Simulation summary

Ta₂ZrSi₂ (space group No. 127), substitutional titanium impurity at the zirconium site (Ti(Zr)), substituted fraction x = 1/6
functional: DFT (r2SCAN)
substitutional energy: -0.07 eV

Y3Zr2N4 (space group P-3m1), W substituting for Zr, 1 in 8
functional: r2SCAN+rVV10
substitutional energy: 3.99 eV

AlMn(100) surface (space group No. 51), film thickness 21.3 Å
functional: DFT (PBEsol)
magnetic moment: 1.15 Bohr magnetons per atom

Rh₃W(100) surface (space group No. 139), film thickness 9.5 Å
functional: DFT (r2SCAN)
DOS near E_F (about ±0.2 eV): 0.832 states/eV per atom

HfKO₃ (space group No. 12)
functional: hybrid DFT (HSE06)
bulk modulus: 112 GPa

SrCaZn2O4 (space group Pmn21)
functional: TASK
computed band gap: 3.74 eV

Ti2NbCo6Pt3 (space group Pm), Cu substituting for Pt (next to 8 Co, 2 Nb and 2 Ti), 1 in 6
functional: DFT (PBEsol)
remark: doubtful: the cells may be in different spin or electronic states, so their differences needn't come from the stated change
substitutional energy: 1.26 eV

AlAgS₂(010) surface (space group No. 33), film thickness 15.7 Å
functional: DFT (LDA)
remark: doubtful: it includes the strain energy of another functional's geometry
surface energy: 0.59 J m-2

Zr₅Se₄(001) surface (space group No. 87), film thickness 3.6 Å
functional: hybrid DFT (HSE06)
computed band gap: 0.35 eV

monoclinic BiBa₂SbO₆, substitutional hafnium impurity at the bismuth site (Hf(Bi)), substituted fraction x = 1/4
functional: GAM
remark: doubtful: it includes the strain energy of another functional's geometry
substitutional energy: -4.22 eV

GeSb₄Se₄ (space group No. 164)
functional: rVV10
bulk modulus: 40 GPa

RuTiBa₂O₆ (space group No. 123), neutral antisite titanium on the ruthenium sublattice (Ti(Ru)), 40-atom simulation cell
functional: r2SCAN-L
DOS near E_F (about ±0.4 eV): 0.359 states/eV per atom

Al₂AgAu₂Mg (space group No. 164)
functional: hybrid DFT (HSE06)
remark: doubtful: it includes the strain energy of another functional's geometry
E_form: -0.38 eV/atom

Mg5Pd (space group P4/mmm)
functional: DFT (r2SCAN)
volume per atom: 20.2 Å³/atom

Ti2Se (space group C2/m)
functional: SevenNet-0 (machine-learned potential)
E_form: -0.82 eV/atom

BeSe8 (space group P1), far pair
functional: HSE12s
remark: doubtful: it includes the strain energy of another functional's geometry
pair interaction energy E_int (negative values indicate attraction): -0.914 eV